We ran r2SCAN on hexagonal barium metatitanate and found that its CBM effective mass is 0.86 mₑ. In experiments on BaTiO3 (phase not stated), the electron mass is 10 m_e (smallest effective mass, slightly oxygen-deficient). When the manganese iridium silicide MnIrSi [P-62m] is calculated with r2SCAN+SOC, the magnetic anisotropy energy density is -3.16 MJ/m³, the MCA energy is -0.83 meV per magnetic atom and the spin magnetization μ₀M is 1.09 T.